DFT results

Formula	Case	Theory	Remark	⁹⁵Mo nuclear quadrupole coupling constant [MHz]
rutile SnO$_2$	Mo$_{\mathrm{Sn}}$ center, charge +1, spin 1/2, about D2h symmetry, nucleus: Mo with 6 O at 1.94 to 1.99 Å, part of the defect and with the most spin	r2SCAN on HSE06 geometries	not checked against measurements; the sign means little, as η is near 1	-4.55